Task: estimate the r2SCAN meta-GGA result for titanium replacing silicon in rhodium silicide (space group Pnma, No. 62) (chemical potentials bounded by the elemental phases or spontaneous vacancy formation, competing compounds not considered) (remark: not checked against measurements).
Answer: Ti impurity formation energy in the Rh-rich limit, referenced to bulk Ti -0.71 eV and Ti impurity formation energy in the Si-rich limit, referenced to bulk Ti 0.99 eV